DFT results

[HSE06 (relaxed in HSE06)] H interstitial in an amorphous In-Ge mixed oxide (In:Ge = 5:1 by moles of metal) (remark: a learned potential made the glass; not checked against measurements; the RPA puts such levels lower in energy): standard deviation σ over samples of the transition energy level ε(+1/-1), based on the energetically preferred site of each charge state, with q = -1 limited to hydride geometries = 0.16 eV